DFT results

- gallium mononitride, complex of a substitutional Mn impurity at the Ga site and interstitial Be, charge +1, Cs symmetry, local vibrational mode: the highest of 7: DFT (r2SCAN) kinetic energy distribution (KED) fraction for the Be atom in the defect 0.67, fraction of the mode's kinetic energy on an N atom 1.66 Å from the defect's Be (larger fraction of 2 such atoms) 0.12, kinetic energy distribution (KED) fraction for the more weakly contributing of 2 N atoms located 1.66 Å from the defect Be 0.12, tilt of the defect Be atom's oscillation direction away from the c-axis 90 degrees